First-principles data

| crystal | system | method | remark | result |
|---|---|---|---|---|
| (111)-oriented CoSi2 with a bare surface ending in the atomic planes Si, Co, Si | F atom (bonded to Si of the surface) of reacted BF3 (split into BF2 (on Co) and F (on Si)), at a coverage of 0.91/nm² | r²SCAN+rVV10 | other products may be lower | F–Si(surf) bond length 1.61 angstrom; Δz above the uppermost heavy atom of the adsorbate-free surface 1.6 angstrom |
| low-cristobalite SiO2(101) with surface Si–CH3 species at an areal density of 4.9 nm⁻² | F atom (bonded to Si of the surface) of reacted XeF2 (split into CH3FXe (with CH3 from the slab, with no bond to the surface) and F (on Si)), at a coverage of 0.61/nm² | r²SCAN+rVV10 | other products may be lower | F–Si(surf) bond length 1.59 angstrom; Δz above the uppermost heavy atom of the adsorbate-free surface -0.8 angstrom |
| silicon | pair made of substitutional gold and fluorine in an interstitial position, defect charge +2, Cs symmetry, near-C3v geometry | PBEsol at r²SCAN's lattice | - | F-Si bond distance at the defect in the 64-site cell with one k-point 1.638 angstrom |
| 4H-silicon carbide | substitutional fluorine on the carbon site, polytype 4H, total charge Q = 0, local symmetry Cs | DFT-r2SCAN | - | F-Si bond distance at the defect site 1.654 angstrom; total magnetic moment (spin contribution) 1 Bohr magnetons |